Zr3NbGa2N2 (space group P3m1) / GGA-PBEsol / density of states within about 0.2 eV of the Fermi level: 0.456 states/eV per atom / shear modulus (Hill average): 92.91 GPa / Young's modulus (Hill average): 234.5 GPa / elastic constant C11: 274.8 GPa / elastic constant C12: 93.95 GPa / elastic constant C13: 121.4 GPa
Hf3TaN (space group Pm-3m) / GGA-PBEsol / density of states within about 0.2 eV of the Fermi level: 0.549 states/eV per atom / shear modulus (Hill average): 105.3 GPa / Young's modulus (Hill average): 264.9 GPa / elastic constant C11: 302.2 GPa / elastic constant C12: 122.0 GPa / elastic constant C44: 116.9 GPa
Ir₂Ti₂Ba (space group #139) / optB88-vdW / density of states within about 0.2 eV of the Fermi level: 0.995 states/eV per atom
AuRh₅ (space group #123) / r²SCAN / density of states within about 0.2 eV of the Fermi level: 1.369 states/eV per atom
AlNb (space group #8) / GGA-PBEsol / density of states within about 0.2 eV of the Fermi level: 0.617 states/eV per atom / Drude plasma energy (mean over directions): 2.285 eV / resistivity times mean free path, ρλ (mean over directions): 24.94 10⁻¹⁶ Ω m²
AlOsMoLi (space group #216), +2.4% equibiaxial strain in (001) / DFT-LDA / density of states within about 0.2 eV of the Fermi level: 0.132 states/eV per atom / energy relative to the unstrained cell: 12.97 meV/atom / mean in-plane stress, positive in tension: 6.449 GPa
MgScNiCu (space group F-43m) / HSE / density of states within about 0.2 eV of the Fermi level: 0.574 states/eV per atom / mean Fermi velocity: 6.246 10⁵ m/s
MnHgSe₂ (space group #160) / r²SCAN+rVV10 (remark: not the ground state) / density of states within about 0.2 eV of the Fermi level: 0.027 states/eV per atom / spin polarisation near the Fermi level: 84.02 % / largest spin moment on one atom: 4.521 μB